MoSi2-type Al2Fe; DFT-r2SCAN; crystal density: 4.81 g/cm^3; E_hull (compound itself excluded from the hull): -21 meV atom⁻¹; cohesive energy per atom: 4.21 eV per atom; DOS at the Fermi level: 0.01 per eV per atom